## Na3MgFe2P3O12 [C2/c, #15]
r2SCAN+U results
formation energy: -2.42 eV per atom

## InZn4PS4 [Cmc21, #36], temperature: 300
Boltzmann equation in PET-MAD, on a structure that the potential relaxed and DFT didn't results
share of the lattice thermal conductivity that is tunnelling between modes at 300 K by the Boltzmann equation in a learned potential: 1.00 %
share of the heat-carrying phonons' scattering that is by four-phonon collisions at 300 K by the Boltzmann equation in a learned potential: 16.0 %
free path beyond which half of the heat is carried at 300 K by the Boltzmann equation in a learned potential: 328.7 nm
lattice thermal conductivity along a at 300 K by the Boltzmann equation in a learned potential: 16.60 W/(m K)
lattice thermal conductivity along b at 300 K by the Boltzmann equation in a learned potential: 19.93 W/(m K)
lattice thermal conductivity along c at 300 K by the Boltzmann equation in a learned potential: 18.99 W/(m K)

## Ba8Hf7TiO24 [Pm-3m]
a learned potential, harmonic, on a structure that the potential relaxed and DFT didn't results
lowest optical phonon at Γ (negative if imaginary) by a learned potential: -49 cm⁻¹
highest phonon at Γ without the LO shift by a learned potential: 845 cm⁻¹
lowest phonon among the waves that double the cell (negative if imaginary) by a learned potential: -48 cm⁻¹
most imaginary phonon (negative, or 0 if there is none) by a learned potential: -49 cm⁻¹
top of the phonon spectrum by a learned potential: 845 cm⁻¹

## HgHf3Te6 [R3m]
r2SCAN+rVV10 results
transmittance of daylight through a film 10 nm thick: 51 %
plasmonic quality −ε1/ε2 at 633 nm: 0.25
reflectance at 633 nm: 52 %
contrast of the reflectance between polarisations at 633 nm: 32 points

## Zr2N (201) surface [P42/mnm, #136]
r2SCAN results
work function: 2.97 eV

## YGeO2(AsO4) [P21/m]
r2SCAN results
density: 4.96 g/cm³
energy above competing phases: 184 meV/atom
cohesive energy: 5.27 eV/atom

## ScCu7La6O14 [R-3, #148]
r2SCAN, quasi-harmonic to first order results
mean linear thermal expansion at 300 K by r2SCAN: 2.7 10⁻⁶/K
mean linear thermal expansion from 300 to 1000 K by r2SCAN: 3.7 10⁻⁶/K
mean Grüneisen parameter at 300 K by r2SCAN: 0.44
thermal pressure coefficient at 300 K by r2SCAN: 0.89 MPa/K

## VMg2N2 [P-3m1, #164]
r2SCAN results
bulk modulus: 104 GPa

## Pb2HfSnO6 [R3]
r2SCAN+rVV10 results
volume: 16.4 Å³ per atom

## SrCdO2 [R-3m]
r2SCAN results
density: 6.49 g/cm³
energy above competing phases: 23 meV/atom
cohesive energy: 4.24 eV/atom

## Cd4TeSe3 (010) surface [Pmm2, #25]
r2SCAN+rVV10 results
surface energy: 0.43 J/m²

## SiAsSe3 [R-3, #148]
HSE06+D3 results
computed least direct gap: 1.52 eV
density: 4.78 g/cm³
energy above competing phases: 71 meV/atom